{"formula": "Y2Pt3PdAl2", "sg": "P3m1", "case": "-1% uniaxial strain along [0001]", "xc": "MACE-MPA-0 (machine-learned potential)", "strain energy [meV per atom]": 0.835, "uniaxial tensile stress (negative in compression) [GPa]": -1.401}
{"formula": "C₁₄H₂₀MnN₂O₁₀", "sg": "#2", "xc": "r2SCAN+D3(BJ)", "bulk modulus K [GPa]": 20}
{"formula": "NaGaAs", "sg": "#12", "xc": "PBEsol", "atomic volume [Å³/atom]": 22}
{"formula": "CuIn₅", "sg": "#123", "case": "(100) in-plane biaxial strain of -4.5%", "xc": "r2SCAN", "cell length c [Å]": 12.97, "density ρ [g cm⁻³]": 7.797, "average nearest-neighbor distance ⟨dNN⟩ [Å]": 2.940, "smallest first-neighbour distance of indium [Å]": 2.823, "maximum first-shell In–neighbour separation r_max [Å]": 3.426, "perpendicular strain ε⊥ along the (100) normal [%]": 7.001}
{"formula": "alpha-bismuth oxide", "case": "(001) in-plane biaxial strain of +4.5%", "xc": "HSE06", "computed E_gap [eV]": 3.4, "measured": "unstrained Bi2O3 (α, monoclinic, P21/c): band gap 2.85 eV"}
{"formula": "CaRu₂S₅O", "sg": "#8", "case": "-2% uniaxial strain parallel to [100]", "xc": "PBEsol+DMFT", "long-time d-shell moment in the paramagnet (maximum over sites) [μB]": 0.200, "maximum instantaneous local moment of a d shell [μB]": 1.443, "m*/m_band": 1.235}
{"formula": "ordered ScW₀.₅Mo₀.₅", "sg": "#99", "xc": "BEEF-vdW", "density of electronic states g(E) within roughly 0.2 eV on either side of the Fermi level [states/eV per atom]": 0.809, "average band velocity magnitude at EF [10⁵ m/s]": 3.157}
{"formula": "P", "sg": "Pmna", "xc": "LDA", "computed E_gap [eV]": 0.0, "measured": "P (black phosphorus, orthorhombic, Cmce): band gap 0.34 eV (direct, bulk, approximate)"}